Calculated properties

Task: estimate the PET-OMat-S (machine-learned potential) result for InAlN2 in R-3m, #166.
Answer: G_Hill 118.4 GPa, E_VRH 293.9 GPa, elastic stiffness constant C11 374.4 GPa, elastic stiffness constant C12 126.2 GPa, elastic stiffness constant C13 69.47 GPa and elastic stiffness constant C33 422.2 GPa

Q: What does MACE-MPA-0 (machine-learned potential) give for L10 AuAg?
A: The volume is 18.0 Å³/atom.

Task: estimate the PBE result for TbMnGe2 in Immm, #71.
Answer: length of lattice vector a 4.379 angstrom, b-axis lattice constant 8.862 angstrom and c-axis length 15.69 angstrom

Task: estimate the MACE-MPA-0 (machine-learned potential) result for Ga3AlAs4 in Cm (+1% biaxial strain in the (001) plane).
Answer: volume 23.8 Å³/atom

Task: estimate the r2SCAN result for Ni3Cu3Sb2 in Pmm2, #25.
Answer: formation energy from the elements -0.01 eV atom⁻¹

Q: What does PBEsol give for MnFeCo3Ni3 in R-3m, #166 ((0001) biaxial strain, ε = +1.5%)?
A: The average DOS within approximately ±0.2 eV of the Fermi level is 1.201 states/eV per atom, the spin polarisation near the Fermi level is -17.58 %, the maximum spin magnetic moment on a single atom is 2.746 μ_B and the average in-plane stress (tensile positive) is 6.558 GPa.

Task: estimate the PBEsol result for Cu4InGa3O8 in P-3m1, #164 (+1.5% shear deformation between [11-20] and [0001]) (remark: doubtful).
Answer: m_h* (harmonic average over directions) 3.183 mₑ

Task: estimate the r2SCAN result for AuCuSn2 in Pnnm.
Answer: theoretical band-gap energy 0.00 eV

Q: What does SCAN give for TiNiGe2 in Pmn21, #31 ((001) biaxial strain, ε = -0.75%)?
A: The average DOS within approximately ±0.2 eV of the Fermi level is 0.446 states/eV per atom.

Q: What does PBE give for InVCSn in P3m1, #156?
A: The average DOS within approximately ±0.2 eV of the Fermi level is 0.700 states/eV per atom, the average electron speed at the Fermi level is 2.804 10⁵ m/s, the spin polarisation near the Fermi level is 38.48 % and the maximum spin magnetic moment on a single atom is 0.673 μ_B.

Task: estimate the PET-OMat-S (machine-learned potential) result for Co7NiSi8 in R3, #146 (biaxially strained by +1.5% in the (0001) plane, cell otherwise fixed).
Answer: total energy per atom referenced to zero strain 7.352 meV per atom and average in-plane stress (tensile positive) 6.995 GPa

Task: estimate the PET-OMat-S (machine-learned potential) result for MnFeGa4O8 in F-43m, #216 (uniaxial strain ∥ [110]: -1.2%) (remark: not the ground state).
Answer: volume 11.2 Å³/atom